Computed values

At the r2SCAN+rVV10 level, 4-atom W cluster on the Cu(100) surface (unreacted with the surface) (remark: this method missed its lab check) shows an energy of the heaped or upright form less the flat-lying form of 1.62 eV. At the r2SCAN+rVV10 level, an M-phase (P21/c) HfO2 (-111) film with 5 layers of metal ions and vacuum on both sides (with 1 × (3 O replaced by 2 N) on each face per 44 Å² cell) (remark: not checked against measurements) shows a surface energy (mean of both faces, relative to the crystal and free NH3 and H2O at 0 K) of 3.57 J/m², an excess energy over the bulk monoclinic (P21/c) polymorph and free NH3 and H2O molecules at 0 K of 971.7 meV per cation, a reaction energy per 3 O replaced by 2 N in the bare film, consuming NH3 and releasing H2O (negative if favorable) of 5.626 eV, an abs(E_vac(top face) − E_vac(bottom face)) of 0.00 eV and an ionisation potential shift relative to the clean slab (measured from the bulk valence band maximum, averaged over the two faces) of -0.35 eV.